Simulation summary

Ru-Al compound RuAl (Pm-3m), interstitial O paired with F sitting off-centre in the Ru vacancy, CsCl type structure, 108-site supercell, 2.90 Å apart, sharing no host neighbours, F beside 2 Al, O beside 2 Al / r2SCAN / shortest O-Al distance: 1.78 Å